{"formula": "rutile SnO2", "case": "Zn replacing Sn next to a missing O atom", "xc": "r2SCAN", "E_rel (lowest found at r = 3.61 Å, q = 0, zero at the nearest pair) [eV]": 1.25, "E_rel (lowest found at r = 3.81 Å, q = 0, zero at the nearest pair) [eV]": 1.20, "E_rel (lowest found at r = 4.26 Å, q = 0, zero at the nearest pair) [eV]": 1.33, "E_rel (lowest found at r = 4.67 Å, q = 0, zero at the nearest pair) [eV]": 0.95, "E_rel (lowest found at r = 4.83 Å, q = 0, zero at the nearest pair) [eV]": 1.27}